DD-RSH-CAM gives iodine at the tellurium position in sphalerite ZnTe a distance from the I atom to its nearest neighbour, Zn (charge -1) of 2.65 Å and a displacement of the I atom from the lattice site (charge -1) of 0.48 Å.